{"formula": "Cs2Pr2NpSe6", "sg": "C2/m", "xc": "r²SCAN+rVV10", "remark": "4f levels left out", "calculated band gap [eV]": 1.4}